{"formula": "cubic NbFeIrAl", "sg": "F-43m, no. 216", "case": "(110) surface plane, 4.3 Å film", "xc": "PBEsol", "surface energy σ [J m-2]": 2.26}
{"formula": "Al5N4P", "sg": "I-4m2", "case": "neutral N interstitial, 50-atom cell", "xc": "r2SCAN", "mean density of states in a window of roughly ±0.4 eV centred on E_F [states/eV per atom]": 0.057}
{"formula": "Cu2ZnSiS4", "sg": "Pmn21", "case": "Cd substituting for Cu, 1 in 8", "expt.": "undoped Cu2ZnSiS4 (orthorhombic, wurtzite-derived, Pmn21): band gap = 2.94 eV", "xc": "PBEsol", "computed largest energy gap near the Fermi level [eV]": 1.115, "computed highest occupied to lowest unoccupied eigenvalue gap [eV]": 0.000}
{"formula": "YRuSn2", "sg": "Cmcm", "case": "(001) surface, 7.4 Å film", "xc": "MS0", "E_vac − E_F [eV]": 4.04}
{"formula": "Co2P", "sg": "P-62m", "xc": "PBEsol", "mean density of states in a window of roughly ±0.4 eV centred on E_F [states/eV per atom]": 1.004, "spin polarization P close to the Fermi level [%]": -52.95, "maximum local spin moment [Bohr magnetons]": 0.783}
{"formula": "cubic PdAuIn2", "sg": "Fm-3m, no. 225", "case": "(110) surface plane, 11.7 Å film", "xc": "WC", "remark": "doubtful", "mean density of states in a window of roughly ±0.2 eV centred on E_F [states/eV per atom]": 0.336}
{"formula": "tetragonal K2CdGeSe4", "sg": "I-4, no. 82", "case": "(100) surface plane, 7.5 Å film", "xc": "HISS", "electron affinity (EA) [eV]": 3.48}
{"formula": "tetragonal Nb3Se2", "sg": "I4/mmm, no. 139", "case": "ultrathin sheet, 2 layers", "xc": "r2SCAN+D3(BJ)", "computed bandgap energy [eV]": 0.00}
{"formula": "CdSn5Se6", "sg": "C2/m", "xc": "LAK", "electron band mass [m₀]": 0.21}
{"formula": "monoclinic Sn3GeS4Se4", "sg": "Pm, no. 6", "xc": "PET-OMat-S+D3(BJ) (machine-learned potential)", "formation energy [eV per atom]": -0.39}
{"formula": "orthorhombic Nb4VRu3", "sg": "Cmmm, no. 65", "xc": "PBEsol", "mean atomic volume [Å3/atom]": 15.3}
{"formula": "tetragonal Si5GeSn4", "sg": "I-4m2, no. 119", "case": "neutral Si-on-Sn antisite defect (site 1 of 2), 30-atom cell, from the pure elements", "xc": "PBEsol", "formation enthalpy [eV]": -0.11}
{"formula": "Mg2Zn3S4Se", "sg": "Cm", "xc": "PBEsol", "isotropic aggregate V_S [km s⁻¹]": 2.665, "θ_D from elastic constants [K]": 321.9}
{"formula": "rhombohedral MgY4Zn2Al", "sg": "R-3m, no. 166", "xc": "PBEsol", "mean density of states in a window of roughly ±0.2 eV centred on E_F [states/eV per atom]": 1.012, "arithmetic mean of the Voigt and Reuss shear moduli [GPa]": 31.18, "modulus of elasticity (Hill average) [GPa]": 79.57, "single-crystal elastic constant C11 [GPa]": 114.4, "single-crystal elastic constant C12 [GPa]": 38.87, "single-crystal elastic constant C13 [GPa]": 24.88}
{"formula": "tetragonal Ba3Ca4", "sg": "I4/mmm, no. 139", "xc": "PBEsol", "mean atomic volume [Å3/atom]": 47.7}
{"formula": "tetragonal SrRu2P2", "sg": "I4/mmm, no. 139", "case": "substitutional Ir on the Ru site, 1 in 10", "xc": "HSE06", "mean density of states in a window of roughly ±0.4 eV centred on E_F [states/eV per atom]": 0.229}
{"formula": "antifluorite Rb2O", "sg": "Fm-3m, no. 225", "case": "(110) surface plane, 19.0 Å film", "xc": "TM", "electron affinity (EA) [eV]": 1.39}
{"formula": "tetragonal Sr2MgAu", "sg": "P4/mmm, no. 123", "case": "(110) surface plane, 8.1 Å film", "xc": "r2SCAN", "E_vac − E_F [eV]": 2.55}
{"formula": "cubic Zr6BiSb", "sg": "Pm-3, no. 200", "xc": "HISS", "mean density of states in a window of roughly ±0.4 eV centred on E_F [states/eV per atom]": 1.035}
{"formula": "cubic TaMnCo2", "sg": "Fm-3m, no. 225", "case": "(110) surface plane, 4.2 Å film", "xc": "vdW-DF-C09", "mean density of states in a window of roughly ±0.2 eV centred on E_F [states/eV per atom]": 0.863, "spin polarization P close to the Fermi level [%]": -13.51, "maximum local spin moment [Bohr magnetons]": 3.560}
{"formula": "Ga8TaTe7", "sg": "C2/m", "case": "close pair", "xc": "HSE06+D3(BJ)", "mean density of states in a window of roughly ±0.4 eV centred on E_F [states/eV per atom]": 0.166}
{"formula": "tetragonal Ta8Mo", "sg": "I4/mmm, no. 139", "case": "neutral interstitial C atom, 27-atom cell", "xc": "PBEsol", "remark": "doubtful", "mean density of states in a window of roughly ±0.4 eV centred on E_F [states/eV per atom]": 1.015}
{"formula": "In2Ge2O7", "sg": "I41/amd", "case": "Mo substituting for In, 1 in 8", "xc": "DSH", "computed highest occupied to lowest unoccupied eigenvalue gap [eV]": 2.411, "cell spin magnetic moment [Bohr magnetons]": 3, "maximum local spin moment [Bohr magnetons]": 2.643}
{"formula": "rhombohedral Y4Zn3Ga", "sg": "R-3m, no. 166", "xc": "r2SCAN+SOC", "computed bandgap energy [eV]": 0.00}
{"formula": "cubic V6IrAu", "sg": "Pm-3, no. 200", "xc": "r2SCAN+SOC", "formation energy [eV per atom]": -0.34}
{"formula": "orthorhombic CsCuSe", "sg": "Cmcm, no. 63", "case": "(100) surface plane, 5.4 Å film", "xc": "mBEEF", "remark": "doubtful: it includes the strain energy of another functional's geometry", "surface energy σ [J m-2]": 0.22}
{"formula": "CsLiCdO2", "sg": "P-1", "xc": "r2SCAN", "computed bandgap energy [eV]": 2.03}
{"formula": "monoclinic RaCuB2O5", "sg": "C2, no. 5", "xc": "PBEsol+U", "maximum local spin moment [Bohr magnetons]": 0.735}
{"formula": "cubic Ti3Cu", "sg": "Pm-3n, no. 223", "case": "neutral Ti-on-Cu antisite defect, 32-atom cell, Ti-rich", "xc": "SOGGA", "remark": "doubtful: it includes the strain energy of another functional's geometry", "formation enthalpy [eV]": 0.76}
{"formula": "tetragonal Y2Sc2Ge2N", "sg": "I4/mmm, no. 139", "case": "(100) surface plane, 8.5 Å film", "xc": "PBEsol", "surface energy σ [J m-2]": 1.52}
{"formula": "monoclinic Ca3Pt2Ga9", "sg": "C2/m, no. 12", "case": "neutral vacant Ca site (12-fold site), 28-atom cell, from the pure elements", "xc": "optPBE-vdW", "remark": "doubtful: it includes the strain energy of another functional's geometry", "formation enthalpy [eV]": 2.04}
{"formula": "δ-FeAl3Si2", "sg": "Pbcn, no. 60", "case": "substitutional Ga on the Si site, 1 in 8", "xc": "r2SCAN", "mean density of states in a window of roughly ±0.4 eV centred on E_F [states/eV per atom]": 0.247}